Crystal & Space group & Case & Method & Remark & Result \\
\hline
amorphous In-Ga-Zn oxide (In:Ga:Zn = 5:1:6) & - & O atom (neighbours Zn at 1.94 Å (which has 4 O), Zn at 1.94 Å (4 O), In at 2.14 Å (6 O); 3.61 Å from the defect) at an O vacancy (charge 0; the missing O was bonded to 1 In and 3 Zn; nearest metals In at 1.8 Å, Zn at 1.9 Å, Zn at 2.1 Å, Zn at 2.7 Å and Zn at 3.7 Å) & r²SCAN ΔSCF & not checked against measurements; a learned potential made the glass & ΔBE(O 1s) relative to the O mean in the defect-free film -0.20 eV \\
(101)-oriented alpha-cristobalite SiO2 with 4.9 Q3 Si-OH surface sites per nm² & - & band of the antisymmetric Hf-Cl stretch of Cl bonded to Hf (one mode per cell) at the reacting site before the step O-HfCl3* + H2Se → O-HfCl2(SeH)* + HCl (earlier: HfCl4 binds at O-H and loses Cl as HCl), 1.6 nm² cell & HSE06-D3(BJ) & not checked against measurements; less sure, as it couples to atoms that were held & infrared intensity per cell for polarization perpendicular to the surface 4.0 km/mol \\
aluminium nitride & - & beryllium–zinc complex (Be_Al–Zn_Al), in its lowest form at each charge & DD-r²SCAN & the spin is unsure; not checked against measurements & relaxation volume in charge state 0 2.4 Å^3; strain derivative of the formation energy in charge state 0 under tensile biaxial strain in the (001) plane -58 meV/%; minimum ∂E_form/∂ε over orientations, uniaxial tension along [100] with lateral relaxation, charge state 0 -22 meV/%; highest slope of formation energy vs. tensile strain among defect orientations, uniaxial stress along [100], charge 0 -18 meV/% \\
amorphous indium gallium zinc oxide with an atomic ratio of In:Ga:Zn = 4:1:1 & - & O atom (bonded to 4 In; 3.81 Å from the defect) at an O vacancy holding one H (charge -1; as H on metal; the missing O was bonded to 4 In; nearest metals In at 1.6 Å, In at 2.0 Å, In at 2.3 Å, In at 2.7 Å and In at 3.8 Å) & r²SCAN & such values missed their lab check; a learned potential made the glass; it may ionize in a larger cell; metals trap two of the electrons, and in HSE06 such forms are almost never as stable as charge +1 & C_Q (e²qQ/h) of ¹⁷O -1.68 MHz; electric field gradient asymmetry parameter 0.32 \\
pristine (111) facet of Al & - & ordered monolayer of the carboxylic acid C7HF5O2 (R-COOH → RCOO* + ½ H2, R = pentafluorophenyl), 3.63 molecules per nm², 2 per cell & optB88-vdW on rev-vdW-DF2 geometries & not checked against measurements; a thicker slab binds a little more weakly & monolayer formation energy per molecule from the uncoated substrate and the vapor (negative values favorable) -2.59 eV \\
gas-phase dissociative ionization e⁻ + GeMe2(CF3) → GeMe(CF3)⁺ + CH3 + 2 e⁻ & - & - & CCSD(T)//ωB97X-D3(BJ) & not checked against measurements & reaction threshold energy from thermochemistry at 0 K 11.05 eV \\
In-Zn-O in the amorphous phase (In:Zn at. ratio 1:2) & - & O atom (bonded to 1 In and 3 Zn at 1.94 to 2.24 Å), defect-free, quenched sample 6 & LAK on r²SCAN geometries & such values missed their lab check; a learned potential made the glass & C_Q (e²qQ/h) of ¹⁷O 3.62 MHz \\
gas-phase protolysis TaH3Cp2 + HI → TaH3CpI + CpH & - & - & ωB97X-D3(BJ) & - & Ta–C interatomic distance for the bond that reacts in the first reactant 2.38 Å; Mayer bond order in reactant 1 of the Ta–C bond involved in the reaction 2.00; Hirshfeld charge of Ta in the first reactant 0.25 e; length of the reacting H–I bond in the second reactant 1.61 Å; second-reactant Mayer bond order for the H–I bond that undergoes reaction 0.99 \\
InP & F-43m & ordered alloy with C on 1 of 8 In sites, neutral In7CP8 cell of symmetry R3m, in tension along [111], other stresses relaxed & r²SCAN & the cell distorts with no load, and only one orientation of that was followed & volumetric strain at a tensile strain of 1% 0.5 %; volumetric strain at a tensile strain of 2.5% 1.4 %; volumetric strain at a tensile strain of 5% 2.9 %; volumetric strain at a tensile strain of 7.5% 4.6 %; volumetric strain at a tensile strain of 10% 6.4 %; volumetric strain at a tensile strain of 12.5% 8.3 % \\
zinc telluride & - & zinc-site bismuth, in its lowest form at each charge & r²SCAN & not checked against measurements & charge-state transition level (+1/0) referenced to the VBM 1.27 eV; dε(+1/0)/dP, referenced to the VBM -27 meV/GPa; pressure dependence of the (+1/0) level depth below EC, d(EC − ET)/dP 128 meV/GPa \\
orthorhombic antipolar ZrO2 (space group No. 61, Pbca) containing holmium on 12.5% of its cation sites and charge-balancing oxygen vacancies on 3.12% of its O sites & - & stress-free, one quasi-random Zr28Ho4O62 cell & LDA & not checked against measurements & shortest cell edge in the pseudocubic setting 5.048 Å; intermediate pseudocubic lattice constant 5.091 Å; largest pseudocubic lattice parameter 5.190 Å \\
Si dangling bond (backed by two O and one Si) with added F near the interface of SiO2 on Si(001) (model 2) & - & 0.9 Å into the amorphous SiO2 from interface 1 & r²SCAN & one site in one model; the defect moves or rebonds away from this site; the site was built around H, so may be tight; a lower structure may be missing; not checked against measurements & binding energy relative to an isolated F atom with the Fermi level at the Si valence band maximum (positive = bound) 5.04 eV; E_bind (isolated F atom reference, EF = EV + Eg/2 of Si, > 0 if bound) 5.42 eV; binding energy Eb with respect to a free F atom (EF at the Si CBM, Eb > 0 if bound) 5.79 eV \\
otherwise H-saturated Ge(001)(2×1) & - & reaction SiH2Cl2(g) → SiH2Cl* + Cl* (dissociative adsorption; SiH2Cl goes to the Ge atom and Cl to the B atom) at the two atoms of one dimer (bare Ge and bare B), 2.56 nm² cell & r²SCAN+rVV10 & - & d(Si–Ge) at the TS (bond formed) 2.74 Å; d(Cl–B) at the TS (bond formed) 1.95 Å; R(Si-Cl) in the transition-state geometry, bond broken 2.35 Å; νi(TS), lower bound 80 cm-1 \\
SiH3N(CH3)2 adsorbed on the CH2CHCH2-precovered Si-terminated NiSi2(111) surface (5.2 CH2CHCH2/nm²) & - & 1.15 nm² cell & RPBE//rev-vdW-DF2 & the same calculation in rev-vdW-DF2 missed its lab check on clean surfaces; the surface itself rearranges; the layer has a lower arrangement that the search missed; the search may have missed a lower arrangement of the layer; it binds differently on the clean surface & change in adsorption energy relative to the clean surface (positive = weaker binding) 0.07 eV \\
β-trisilicon tetranitride & - & germanium–magnesium complex (Ge_Si–Mg_Si), charge -1, spin 1/2, about Cs symmetry, nucleus: Si with 4 N at 1.65 to 1.77 Å, 3.48 Å from the atom with the most spin, mean of 2 alike & DD-PBE0 on HSE06 geometries & the isotropic part lacks core polarization & ²⁹Si a_iso 3.20 MHz; b(²⁹Si) (A∥ = a + 2b) -0.44 MHz \\
amorphous SiO2 on amorphous InGaZnO4 & - & added F atom (bonded to 1 Si at 1.57 Å; 5.7 Å into the amorphous SiO2 from the interface) at an O vacancy with added F (charge +1; 5.7 Å into the amorphous SiO2 from the interface) in a stack & PBEsol ΔSCF on HSE06 geometries & atoms' shifts narrowly missed their lab check; one small model of the interface & F 1s core-electron binding energy (CEBE) relative to Ev of amorphous InGaZnO4, after one-point calibration to experiment 684.93 eV \\
AlSc & #221 & zirconium diffusion by exchange with a vacancy, on Sc's site, paired with a vacancy of Sc & r²SCAN & not checked against measurements; the whole cell distorts, so it may depend on the cell's size; activation energies built on it missed their lab check & migration barrier in all three dimensions 1.58 eV; highest saddle-point energy for solute jumps, relative to the most stable solute–vacancy pair 1.58 eV \\
shorted MFM stack of RuAl(110)/o-Hf0.5Zr0.5O2(001) (Pca21)/RuAl(110) & - & 8 cation planes thick, ordered alloy, CsCl-type RuAl strained to fit the film, abrupt single-domain model, polarization counted from cubic fluorite, with 1/2 O removed for each outermost cation at its top interface, polarized toward the top interface & r²SCAN+rVV10 & not checked against measurements & out-of-plane polarisation at the film centre normalised to the bulk value 100 % \\
Na adatom on Hf(0001) & - & - & GGA-PBEsol & the same calculation in r2SCAN+rVV10 missed its lab check on metal adatoms & Eb of the adatom relative to the free atom (negative = bound) -2.067 eV \\
gas-phase abstraction Al(CH3CH(CH3)O)(CH3)2 + O → Al(CH3CH(CH3)O)(CH2)(CH3) + OH & - & - & ωB97X-D3(BJ) & - & triplet-path activation entropy from the free reactants (298 K, 1 bar) -139.3 J/(mol K); zero-point energy contribution to the activation enthalpy relative to the separated reactants on the triplet pathway -13.2 kJ/mol \\
In-Zn-O in the amorphous phase (In:Zn at. ratio 2:1) & - & Zn atom (neighbours O at 1.97, 1.98, 2.03 and 2.04 Å; nearest metal Zn at 3.03 Å), defect-free, quenched sample 7 & r²SCAN ΔSCF & not checked against measurements; a learned potential made the glass & ΔBE(Zn 2p) relative to the Zn mean in the defect-free film -0.03 eV \\
reactant complex of the gas-phase abstraction Rh(Me-amd)(CO)2 + CH3 → Rh(CH3NC(CH3)NCH2)(CO)2 + CH4 & - & doublet; Me-amd: N,N'-dimethylacetamidinate & PW6B95-D3(BJ)//ωB97X-D3(BJ) & not checked against measurements & ΔH_298 with respect to the isolated reactants 6.3 kJ/mol \\
clean Si(100)-p(2×2) with buckled dimers & - & surface Si atom (bonded to 3 Si, and to Ta of the adsorbate; 0.2 Å below the adsorbate-free surface's top heavy atom) beside reacted Ta(NtBu)(NEt2)3 (split into C12H29N3Ta (on Si) and C4H10N (on Si)), coverage 0.42 per nm² & r²SCAN+rVV10 & other products may be lower & length of the shortest silicon–silicon bond 2.36 Å; longest Si–Si bond 2.51 Å; Si(surface)-Ta(adsorbate) bond distance 2.53 Å \\
Al-O bond-breaking reaction in wet etching of Al silicate by aqueous H3PO4 (cluster model Al(OH)2(H2O)-OSi(OH)3) & - & 3 further explicit waters, etchant at 1 mol/L, a path on which the metal first binds the new group & ωB97M-V/SMD//B3LYP-D4 & this method missed its lab check; includes the metal's uptake of water; the metal may hold too few waters; forms with a further bridge, which can be much lower, were left out & ΔG(separated reactants → Int3, 25 °C) with the bond unbroken and a new metal-bound group other than H₂O -31.7 kJ/mol; G(product complex) − G(separated reactants) at 25 °C -32.0 kJ/mol \\
amorphous Ga-Zn oxide (Ga:Zn = 1:5) & - & O atom (bonded to 1 Ga and 3 Zn; 2.68 Å from the defect) at an O vacancy holding two H (charge 0; as two H on metals; the missing O was bonded to 2 Ga and 1 Zn; nearest metals Ga at 1.8 Å, Zn at 2.0 Å, Ga at 2.8 Å, Zn at 3.2 Å and Zn at 3.3 Å) & r²SCAN & such values missed their lab check; a learned potential made the glass; includes a lasting rearrangement of the glass & C_Q (e²qQ/h) of ¹⁷O 3.41 MHz; electric field gradient asymmetry parameter 0.51 \\
added nickel atom in amorphous SiOₓ at x = 1.75 & - & Fermi level at mid-gap & DD-PBE0 on r²SCAN geometries & not checked against measurements; the glass is a bond-switching model & most stable charge state 1 e \\
zinc-blende AlAs & F-43m & vanadium (V, which isn't a vacancy) on Al's site, net spin 2 μB at charge 0 and 3 μB at charge -1 & HSE & such energies were too low in their lab check & Eem for electron capture at q = 0 (vertical, if radiative) 0.24 eV; vertical optical transition energy for electron ionization at q = -1 0.65 eV; vertical luminescence energy for valence-band hole capture, initial defect charge -1 1.44 eV; vertical valence-band-to-defect transition energy, initial charge 0 1.85 eV \\
H-terminated Si0.5Ge0.5(100)-(2×1) with one H per dimer atom & - & etch step (*Ge)(*Si)(*SiH)GeF + HF(g) → (*Ge)(*SiH)GeF2 + *SiH (HF breaking the Ge-Si back bond), at the Ge that starts bonded to F at 1.77, Si at 2.40, Si at 2.46 and Ge at 2.44 Å, whose 2.40 Å bond breaks, 1.22 nm² cell & rev-vdW-DF2//r²SCAN+rVV10 & not checked against measurements; one random arrangement of the alloy & reactant adsorption energy (negative if bound) -0.52 eV; E(product) − E(separated reactants) -0.09 eV \\
BH3 adsorbed on a Rh(111) slab already carrying 2.5 Me-amd per nm² & - & 1.57 nm² cell, Me-amd: N,N'-dimethylacetamidinate & RPBE//rev-vdW-DF2 & the same calculation in rev-vdW-DF2 missed its lab check on clean surfaces; the clean surface's cell may differ in width & change in adsorption energy relative to the clean surface (positive = weaker binding) 0.17 eV \\
a shorted capacitor of tetragonal (P4mm) PbZr0.5Ti0.5O3 (001) between TiC(001) electrodes & - & 16 cation planes thick, ending in (Zr,Ti)O2 below and PbO above, ordered alloy, rock-salt TiC strained to fit the film, abrupt single-domain model & LDA on r²SCAN+rVV10 geometries & not checked against measurements; the electrode is strained by up to 7.7%; carriers spilled into the film in r2SCAN+rVV10, so barriers and fields reflect a pinned band edge, not the interface; such voltages were far off in lab checks, mostly with the wrong sign & V_built-in (top-electrode minus bottom-electrode electron barrier, zero electric displacement) 0.28 V \\
tungsten monocarbide & #187 & boron hopping between interstitial positions, on the way B takes a site of C and pushes that atom out, in the fastest direction, within the (001) plane, under 1 bar each of B2H6 and H2, as if the solution stayed dilute and no compound formed & r²SCAN+rVV10 + harmonic transition-state theory on rescaled r²SCAN geometries and vibrations & not checked against measurements; a lower path may have been missed; beyond the dilute limit, so only a formal value & common logarithm of the permeability coefficient in atoms per metre per second at 400 °C -11.4; common logarithm of the permeability coefficient in atoms per metre per second at 800 °C 3.3 \\
α-AlF3(01-12) at its sixfold site & - & reaction Al(CF3COO)2* + F* → Al vacancy + AlF(CF3COO)2(g) at a top Al atom (originally bonded to 6 F), 1.92 nm² cell & r²SCAN+rVV10 & not checked against measurements; a state may be metastable & energy change on desorption of the etch product 6.83 eV \\